triclinic Ba1 Ga2 Ge1 Se6 (space group #1)
functional: r2SCAN+rVV10
highest phonon frequency: 302 cm-1
highest longitudinal phonon frequency at gamma: 302 cm-1
mean phonon frequency: 148 cm-1
Debye temperature of the mean phonon frequency: 284 K
widest phonon gap: 46 cm-1
zero point energy: 27.5 meV/atom

rhombohedral Na1 O6 Sb1 Sr3 (space group #167)
functional: r²SCAN
highest phonon frequency: 648 cm-1
mean phonon frequency: 294 cm-1
Debye temperature of the mean phonon frequency: 564 K
widest phonon gap: 23 cm-1
zero point energy: 54.7 meV/atom
isochoric specific heat at 298 K: 0.450 J/(g K)

hexagonal Co3 Sc2 Si1 (space group #194)
functional: r²SCAN
highest phonon frequency: 361 cm-1
mean phonon frequency: 212 cm-1
Debye temperature of the mean phonon frequency: 407 K
widest phonon gap: 9 cm-1
zero point energy: 39.4 meV/atom
isochoric specific heat at 298 K: 0.463 J/(g K)

monoclinic O8 Ru3 Sr2 (space group #12)
functional: r²SCAN
highest phonon frequency: 652 cm-1
highest longitudinal phonon frequency at gamma: 652 cm-1
mean phonon frequency: 339 cm-1
Debye temperature of the mean phonon frequency: 651 K
widest phonon gap: 0 cm-1
zero point energy: 63.1 meV/atom

hexagonal B1 F3 Fe3 O3 (space group #176)
functional: r2SCAN+U
highest phonon frequency: 1327 cm-1
mean phonon frequency: 384 cm-1
Debye temperature of the mean phonon frequency: 736 K
widest phonon gap: 259 cm-1
zero point energy: 71.3 meV/atom
isochoric specific heat at 298 K: 0.665 J/(g K)

rhombohedral F6 Mg1 Mn2 (space group #148)
functional: r2SCAN+U
highest phonon frequency: 577 cm-1
highest longitudinal phonon frequency at gamma: 577 cm-1
mean phonon frequency: 268 cm-1
Debye temperature of the mean phonon frequency: 515 K
widest phonon gap: 0 cm-1
zero point energy: 49.9 meV/atom

monoclinic Lu1 O4 Y1 (space group #8)
functional: r²SCAN
highest phonon frequency: 909 cm-1
mean phonon frequency: 344 cm-1
Debye temperature of the mean phonon frequency: 659 K
widest phonon gap: 300 cm-1
zero point energy: 63.9 meV/atom
isochoric specific heat at 298 K: 0.358 J/(g K)

orthorhombic F2 Ge1 O4 V2 (space group #62)
functional: r2SCAN+U
highest phonon frequency: 836 cm-1
mean phonon frequency: 388 cm-1
Debye temperature of the mean phonon frequency: 745 K
widest phonon gap: 79 cm-1
zero point energy: 72.2 meV/atom
isochoric specific heat at 298 K: 0.599 J/(g K)

tetragonal Cu1 K5 O2 Po1 (space group #123)
functional: r2SCAN+rVV10
highest phonon frequency: 681 cm-1
highest longitudinal phonon frequency at gamma: 676 cm-1
mean phonon frequency: 164 cm-1
Debye temperature of the mean phonon frequency: 315 K
widest phonon gap: 314 cm-1
zero point energy: 30.5 meV/atom

AgCoPO4 (space group P-1)
functional: r2SCAN+U
highest phonon frequency: 1158 cm-1
highest longitudinal phonon frequency at gamma: 1150 cm-1
mean phonon frequency: 413 cm-1
Debye temperature of the mean phonon frequency: 793 K
widest phonon gap: 313 cm-1
zero point energy: 76.8 meV/atom

cubic Ag3 F1 O4 Se1 (space group #215)
functional: r²SCAN
highest phonon frequency: 853 cm-1
highest longitudinal phonon frequency at gamma: 849 cm-1
mean phonon frequency: 262 cm-1
Debye temperature of the mean phonon frequency: 502 K
widest phonon gap: 389 cm-1
zero point energy: 48.7 meV/atom

monoclinic Br4 Ce1 Cl2 Cs2 (space group #12)
functional: r2SCAN+rVV10
highest phonon frequency: 299 cm-1
highest longitudinal phonon frequency at gamma: 299 cm-1
mean phonon frequency: 95 cm-1
Debye temperature of the mean phonon frequency: 183 K
widest phonon gap: 37 cm-1
zero point energy: 17.7 meV/atom

MgZrPt2Sb2 (space group I-42d)
functional: r²SCAN
highest phonon frequency: 251 cm-1
mean phonon frequency: 153 cm-1
Debye temperature of the mean phonon frequency: 293 K
widest phonon gap: 25 cm-1
zero point energy: 28.4 meV/atom
isochoric specific heat at 298 K: 0.190 J/(g K)

MgZnHfO4 (space group Imma)
functional: r²SCAN
highest phonon frequency: 702 cm-1
highest longitudinal phonon frequency at gamma: 696 cm-1
mean phonon frequency: 353 cm-1
Debye temperature of the mean phonon frequency: 677 K
widest phonon gap: 26 cm-1
zero point energy: 65.6 meV/atom

monoclinic NH4Fe(HCO2)Cl2 (space group #15)
functional: r2SCAN+U+rVV10
remark: has imaginary modes
highest phonon frequency: 3413 cm-1
highest longitudinal phonon frequency at gamma: 3413 cm-1

cubic Cd1 Hg3 Te4 (space group #215)
functional: r2SCAN+rVV10
remark: may be too low, without LO-TO splitting
highest phonon frequency: 156 cm-1

Sn3GeS4 (space group Pm)
functional: r2SCAN+rVV10
highest phonon frequency: 313 cm-1
highest longitudinal phonon frequency at gamma: 313 cm-1
mean phonon frequency: 156 cm-1
Debye temperature of the mean phonon frequency: 299 K
widest phonon gap: 36 cm-1
zero point energy: 29.0 meV/atom

hexagonal Mg1 O1 (space group #186)
functional: r²SCAN
highest phonon frequency: 720 cm-1
highest longitudinal phonon frequency at gamma: 720 cm-1
mean phonon frequency: 407 cm-1
Debye temperature of the mean phonon frequency: 781 K
widest phonon gap: 0 cm-1
zero point energy: 75.7 meV/atom
observed: Mg1 O1 (B1 (NaCl), periclase, Fm-3m): zone-centre LO phonon = 720 cm⁻¹ (approximate value, IR reflectance); Mg1 O1 (Fm-3m): Debye temperature = 946 K (calorimetric, low-temperature limit)

stannite Cu2CoSnSe4
functional: r²SCAN
remark: may be too low, without LO-TO splitting
highest phonon frequency: 253 cm-1

monoclinic Cd1 Cu2 Ge1 Se1 Te3 (space group #8)
functional: r2SCAN+rVV10
remark: may be too low, without LO-TO splitting
highest phonon frequency: 247 cm-1

Ba2SrO3 (space group P-3m1)
functional: r²SCAN
highest phonon frequency: 427 cm-1
highest longitudinal phonon frequency at gamma: 427 cm-1
mean phonon frequency: 178 cm-1
Debye temperature of the mean phonon frequency: 342 K
widest phonon gap: 0 cm-1
zero point energy: 33.1 meV/atom

NaTbGeO4 (space group Pnma)
functional: r²SCAN
highest phonon frequency: 855 cm-1
highest longitudinal phonon frequency at gamma: 855 cm-1
mean phonon frequency: 343 cm-1
Debye temperature of the mean phonon frequency: 658 K
widest phonon gap: 104 cm-1
zero point energy: 63.7 meV/atom

In2GaF8 (space group C2/m)
functional: r²SCAN
remark: has imaginary modes; may be too low, without LO-TO splitting
highest phonon frequency: 566 cm-1

triclinic F6 Ni1 V1 (space group #2)
functional: r2SCAN+U
highest phonon frequency: 729 cm-1
highest longitudinal phonon frequency at gamma: 729 cm-1
mean phonon frequency: 309 cm-1
Debye temperature of the mean phonon frequency: 593 K
widest phonon gap: 31 cm-1
zero point energy: 57.5 meV/atom